r2SCAN meta-GGA predicts that Ag2SbGaTe4 (space group Aem2) (remark: doubtful) has a mean electron effective mass of 0.43 electron masses.
r2SCAN meta-GGA gives LaYAl2O6 (space group Imm2) a mean electron effective mass of 0.77 electron masses.
DFT (PBEsol) gives Li7TaO6 (space group R3) (+1% biaxial strain in the (10-10) plane) (remark: doubtful) a mean electron effective mass of 2.40 electron masses.
AM05 gives LiAgAlInS4 (space group I-4) a mean electron effective mass of 0.28 electron masses.
HSE06+D3(BJ) gives C22H10Cl4N2 (space group P-1) (at 2 GPa) a mean electron effective mass of 1.50 electron masses.
HSE06 hybrid DFT predicts that Sr3GeO5 (space group P-43m) has a mean electron effective mass of 0.40 electron masses.
HSE06 hybrid DFT gives CaZn2S3 (space group C2/m) (remark: doubtful) a mean electron effective mass of 0.47 electron masses.
r2SCAN meta-GGA gives SrTaF7 (space group P21/m) (remark: doubtful) a mean electron effective mass of 6.22 electron masses.
DFT (PBEsol) gives Sc3In2Ga2N7 (space group R3m) a mean electron effective mass of 0.48 electron masses.
r2SCAN meta-GGA gives MgSnBr6 (space group P312) a mean electron effective mass of 0.26 electron masses.
r2SCAN+D4 predicts that C6H4ClNO (space group P21) (+1% biaxial strain in the (100) plane) (remark: doubtful) has a mean electron effective mass of 4.41 electron masses.
r2SCAN+D3(BJ)+SOC predicts that CAtN (space group R3m) (on the lattice of CIN) has a mean electron effective mass of 0.87 electron masses.
optB86b-vdW predicts that Ba2OTe (space group P4/nmm) has a mean electron effective mass of 0.37 electron masses.
mBJ gives CsYbO2 (space group R-3m) a mean electron effective mass of 0.48 electron masses.
r2SCAN+D3(BJ) predicts that C9H5F3MoO3 (space group P1) (remark: doubtful) has a mean electron effective mass of 8.81 electron masses.
r2SCAN meta-GGA gives AlGaO3 (space group C2/c) (-1.6% biaxial strain in the (001) plane) a mean electron effective mass of 0.36 electron masses.
rVV10 predicts that Ga2B4N3As3 (space group Amm2) (remark: doubtful) has a mean electron effective mass of 0.46 electron masses.
HSE06 hybrid DFT gives Ga2In2Te5Se (space group P1) a mean electron effective mass of 0.15 electron masses.
DFT-LDA predicts that wurtzite ZnSe (space group P63mc) (+3% uniaxial strain along [11-20], other dimensions held) has a mean electron effective mass of 0.09 electron masses. As measured, unstrained ZnSe (F-43m) has an electron mass of 0.16 m_e (zone-centre band edge, estimated for 0 K).
DFT-LDA predicts that Li2CdSTe (space group P3m1) (+4.5% biaxial strain in the (0001) plane, other dimensions held) has a mean electron effective mass of 0.13 electron masses.
r2SCAN meta-GGA predicts that fergusonite lanthanum niobate (space group C2/c) (+2.25% shear strain between [100] and [010]) (remark: doubtful) has a mean electron effective mass of 1.33 electron masses.
DFT (PBEsol) predicts that CsRbCa2P2 (space group P4mm) has a mean electron effective mass of 0.27 electron masses.
TASK predicts that Li2SiWO6 (space group R-3) (R-3 order with 100% unlike pairs) has a mean electron effective mass of 1.52 electron masses.
HSE06 hybrid DFT predicts that NaLiSc2S4 (space group P3m1) (-4.5% biaxial strain in the (0001) plane, other dimensions held) has a mean electron effective mass of 0.64 electron masses.
revTPSS gives InSc3N4 (space group Imm2) (remark: doubtful) a mean electron effective mass of 0.28 electron masses.
DFT (PBEsol) predicts that Mg2Be3S4Se (space group Imm2) has a mean electron effective mass of 0.44 electron masses.
HSE06 hybrid DFT predicts that K2Li2HfS4 (space group C2/m) (remark: doubtful) has a mean electron effective mass of 0.53 electron masses.
r2SCAN meta-GGA predicts that Pb2ZnO3 (space group P-3m1) (remark: doubtful: the gap is so narrow that the bands may be inverted) has a mean electron effective mass of 0.28 electron masses.
DFT (PBEsol) gives CdZn4S2Se3 (space group R3m) (+1.2% biaxial strain in the (0001) plane) a mean electron effective mass of 0.11 electron masses.
r2SCAN meta-GGA predicts that Zn2SnGeN4 (space group Pmn21) (+1.5% biaxial strain in the (010) plane) has a mean electron effective mass of 0.12 electron masses.
PBEsol+D3(BJ) gives C2H6Hg (space group P21/c) (at 1 GPa) a mean electron effective mass of 0.84 electron masses.
DFT-LDA predicts that lead metagermanate (space group Pmmn) has a mean electron effective mass of 0.42 electron masses.